DFT results

DFT-r2SCAN run on Sb1 Sn1 V6 in Pm-3 finished: lattice constant a = 4.920 Å, ρ = 7.614 g/cc, nearest-neighbor distance averaged over all atoms = 2.502 Å